Simulation summary

- Cs4Ba3SrBi4 (I-42m, tetragonal): PBE0+SOC calculated band gap 1.26 eV
- BaMgS2O8 (R-3, rhombohedral): PBEsol lowest optical phonon at the zone centre (negative if imaginary) 91.63 cm⁻¹, mean electronic relative permittivity 2.805, lattice thermal conductivity across the c axis at 300 K 2.406 W/(m K), long-wavelength refractive index (mean over directions) 1.675, birefringence (extraordinary less ordinary index) -0.034
- HgAs2 (Fmmm): PBEsol energy of formation 0.26 eV/atom
- InGa6N5As2 (R3m, rhombohedral): TASK calculated band gap 0.00 eV
- MoPt4 (I4/m), +1% biaxial strain in the (001) plane, other dimensions held: PBEsol (remark: without LO-TO splitting) top optical phonon 166 cm-1
- SrCa2Sb2 (P-3m1, trigonal): LDA volume 33.8 Å³/atom
- GaSb3Se3Te3 (Pm, monoclinic): r2SCAN+rVV10 volume 28.8 Å³/atom
- PbSi4O9 (C2, monoclinic): PBEsol volume 11.1 Å³/atom
- PtCu2In (I-4m2, tetragonal): PBEsol volume 14.4 Å³/atom
- MgCdZn2Te4 (R3m, rhombohedral): r2SCAN volume 31.5 Å³/atom
- CuCd2GaSe4 (I-4), -2.4% biaxial strain in the (110) plane: SevenNet-l3i5 (machine-learned potential) lowest optical phonon at the zone centre (negative if imaginary) 45.22 cm⁻¹
- ZrPd (Cmcm, orthorhombic): PET-OMAD-S (machine-learned potential) bulk modulus 135 GPa
- MgTiCuZn (F-43m, cubic), under biaxial strain of +3% in the (110) plane: OFR2 density of states within about 0.2 eV of the Fermi level 0.534 states/eV per atom, mean Fermi velocity 4.125 10⁵ m/s
- SrF2 (strontium fluoride) (P-62m, hexagonal), in the BaF2 lattice: r2SCAN (remark: without LO-TO splitting) top optical phonon 293 cm-1; vs lab value: unstrained SrF2 (fluorite, Fm-3m): highest zone-centre phonon = 383 cm⁻¹ (300 K)
- Ti3InB (Pm-3m, cubic): LAK density of states within about 0.2 eV of the Fermi level 0.641 states/eV per atom
- ZnSiN2 (zinc silicon nitride) (I-42d, tetragonal): LDA lowest optical phonon at the zone centre (negative if imaginary) 185.6 cm⁻¹